Computed values

Crystal & Space group & System & Method & Remark & Result \\
\hline
Al$_{3}$B$_{5}$N$_{8}$ & Cm, #8 & uniaxially strained by +2% along [100] & r2SCAN & - & E(ε) − E(0) 4.500 meV atom⁻¹; longitudinal stress in uniaxial tension (+) or compression (−) 9.832 GPa \\
Cd$_{3}$HgS$_{2}$Se$_{2}$ & P3m1, #156 & ε$_{biax}$ = +3% in the (0001) plane, all other strains zero & PBEsol & - & E(ε) − E(0) 16.66 meV atom⁻¹; ⟨σ$_{∥}$⟩ (tension positive) 3.329 GPa \\
Al$_{4}$Se$_{3}$S & P3m1, #156 & (0001) plane strained biaxially by -0.8% & PBEsol+D3(BJ) & - & E(ε) − E(0) 1.103 meV atom⁻¹; ⟨σ$_{∥}$⟩ (tension positive) -0.991 GPa \\
Ga$_{3}$Te$_{2}$Se & - & ultrathin sheet, biaxially strained in plane by +3% & PET-OMAD-S+D3(BJ) (machine-learned potential) & - & E(ε) − E(0) 11.25 meV atom⁻¹; average in-plane stress (tensile positive) 1.519 N/m \\
Zr$_{2}$PbBaO$_{6}$ & Pmm2, #25 & (010) plane strained biaxially by -3% & PET-OMat-S+D3(BJ) (machine-learned potential) & - & E(ε) − E(0) 26.04 meV atom⁻¹; ⟨σ$_{∥}$⟩ (tension positive) -10.14 GPa \\
Zn$_{2}$CdMgO$_{4}$ & Amm2, #38 & uniaxially strained by +1% along [100] & PBEsol & - & E(ε) − E(0) 0.341 meV atom⁻¹; longitudinal stress in uniaxial tension (+) or compression (−) 0.896 GPa \\
In$_{6}$As$_{5}$N & P31m, #157 & ε$_{biax}$ = +2.4% in the (0001) plane, all other strains zero & r2SCAN & - & E(ε) − E(0) 13.12 meV atom⁻¹; ⟨σ$_{∥}$⟩ (tension positive) 3.349 GPa \\
Pb$_{2}$ZrTiO$_{6}$ (PZT 50/50) & I4mm, #107 & uniaxially strained by +0.8% along [001] & PBEsol & - & E(ε) − E(0) 0.135 meV atom⁻¹; longitudinal stress in uniaxial tension (+) or compression (−) 0.608 GPa \\
HfTi$_{3}$CN$_{3}$ & R3m, #160 & (0001) plane strained biaxially by +4.5% & PET-OMAD-S (machine-learned potential) & - & E(ε) − E(0) 54.14 meV atom⁻¹; ⟨σ$_{∥}$⟩ (tension positive) 18.45 GPa \\
SiGe & Amm2, #38 & (100) plane strained biaxially by +1.2% & PBE & - & E(ε) − E(0) 3.377 meV atom⁻¹; ⟨σ$_{∥}$⟩ (tension positive) 2.014 GPa \\
NbTaCN & P4/mmm, #123 & (100) plane strained biaxially by +2.4% & PET-MAD-S 1.6 (machine-learned potential) & - & E(ε) − E(0) 15.92 meV atom⁻¹; ⟨σ$_{∥}$⟩ (tension positive) 9.393 GPa \\
orthorhombic barium titanate & - & (001) plane strained biaxially by +3.6% & LDA & - & E(ε) − E(0) 34.73 meV atom⁻¹; ⟨σ$_{∥}$⟩ (tension positive) 11.68 GPa \\
PtSn$_{3}$Se$_{8}$ & P$\bar{3}$m1, #164 & (0001) plane strained biaxially by +0.8% & r2SCAN+rVV10 & - & E(ε) − E(0) 1.342 meV atom⁻¹; ⟨σ$_{∥}$⟩ (tension positive) 1.089 GPa \\
TiHfN$_{2}$ & P4/mmm, #123 & ε$_{biax}$ = +2% in the (001) plane, all other strains zero & PET-OMAD-S (machine-learned potential) & - & E(ε) − E(0) 17.43 meV atom⁻¹; ⟨σ$_{∥}$⟩ (tension positive) 12.35 GPa \\
Zn$_{3}$Cd$_{2}$SeTe$_{4}$ & R3m, #160 & uniaxially strained by -0.8% along [1$\bar{1}$00] & MACE-MPA-0 (machine-learned potential) & - & E(ε) − E(0) 0.293 meV atom⁻¹; longitudinal stress in uniaxial tension (+) or compression (−) -0.374 GPa \\
WMoS2Te2 & P3m1 & +6.75% shear strain between [1-100] and [11-20] & rev-vdW-DF2 & - & E(ε) − E(0) 21.04 meV atom⁻¹; tangential stress 4.606 GPa \\
MoWO$_{6}$ & Fm$\bar{3}$m, #225 & (001) plane strained biaxially by +1.2% & PBEsol & - & E(ε) − E(0) 4.938 meV atom⁻¹; ⟨σ$_{∥}$⟩ (tension positive) 6.590 GPa \\
SnSi$_{3}$C$_{4}$ & Amm2, #38 & uniaxially strained by -1.6% along [100] & SevenNet-l3i5 (machine-learned potential) & - & E(ε) − E(0) 2.920 meV atom⁻¹; longitudinal stress in uniaxial tension (+) or compression (−) -4.961 GPa \\
BN (boron nitride) & P$\bar{6}$m2, #187 & ε$_{biax}$ = +3% in the (0001) plane, all other strains zero & GFN1-xTB (tight binding) & - & E(ε) − E(0) 51.21 meV atom⁻¹; ⟨σ$_{∥}$⟩ (tension positive) 27.45 GPa \\
AlGa$_{3}$As$_{4}$ & Amm2, #38 & uniaxially strained by -3% along [001] & GFN1-xTB (tight binding) & - & E(ε) − E(0) 3.347 meV atom⁻¹; longitudinal stress in uniaxial tension (+) or compression (−) -1.474 GPa \\
BaNCTeCl & P21/m & +1.2% biaxial strain in the (100) plane & PBE & - & E(ε) − E(0) 0.549 meV atom⁻¹; ⟨σ$_{∥}$⟩ (tension positive) 0.320 GPa \\
Cd7S6Se & R3m & -1% biaxial strain in the (0001) plane & Stillinger-Weber (force field) & - & E(ε) − E(0) 2.155 meV atom⁻¹; ⟨σ$_{∥}$⟩ (tension positive) -1.386 GPa \\
Fe3CoPt4 & C2/m & +1% uniaxial strain along [001], other dimensions held & PET-OMat-S (machine-learned potential) & - & E(ε) − E(0) 1.451 meV atom⁻¹; longitudinal stress in uniaxial tension (+) or compression (−) 3.280 GPa \\
CaCO$_{3}$ (calcium carbonate) & Pnma, #62 & (010) plane strained biaxially by +1% & PET-OMat-S (machine-learned potential) & - & E(ε) − E(0) 0.763 meV atom⁻¹; ⟨σ$_{∥}$⟩ (tension positive) 0.915 GPa \\
ZrHfSrBaO$_{6}$ & Pmmm, #47 & +1% axial strain along [001] at fixed cross-section & PBEsol & - & E(ε) − E(0) 1.261 meV atom⁻¹; longitudinal stress in uniaxial tension (+) or compression (−) 2.870 GPa \\
AlInSb$_{2}$ & P$\bar{4}$m2, #115 & (001) plane strained biaxially by -1.5% & TPSS & - & E(ε) − E(0) 3.452 meV atom⁻¹; ⟨σ$_{∥}$⟩ (tension positive) -1.071 GPa \\
GaNbC2 & P63mc & +1.5% biaxial strain in the (11-20) plane & MACE-MPA-0 (machine-learned potential) & doubtful: it relaxed to a cell whose proportions differ from the given one's by over 8% & E(ε) − E(0) 3.714 meV atom⁻¹; ⟨σ$_{∥}$⟩ (tension positive) 3.114 GPa \\
ZnMg$_{3}$O$_{4}$ & Pm$\bar{3}$m, #221 & (001) plane strained biaxially by -1% & PBE & - & E(ε) − E(0) 1.905 meV atom⁻¹; ⟨σ$_{∥}$⟩ (tension positive) -2.993 GPa \\
In2Ga3AlP6 & Cm & +3% uniaxial strain along [010] & PBEsol & - & E(ε) − E(0) 6.610 meV atom⁻¹; longitudinal stress in uniaxial tension (+) or compression (−) 3.209 GPa \\
Ru$_{3}$TaTi$_{2}$ & Cmmm, #65 & under +0.75% shear between [001] and [100] & PBEsol & - & E(ε) − E(0) 0.249 meV atom⁻¹; tangential stress 0.736 GPa \\
CoNiAl2 & Cmcm & +2% biaxial strain in the (001) plane & MACE-MPA-0 (machine-learned potential) & - & E(ε) − E(0) 9.606 meV atom⁻¹; ⟨σ$_{∥}$⟩ (tension positive) 6.177 GPa \\
antifluorite potassium telluride & - & (110) plane strained biaxially by -0.5% & PBE & - & E(ε) − E(0) 0.169 meV atom⁻¹; ⟨σ$_{∥}$⟩ (tension positive) -0.118 GPa \\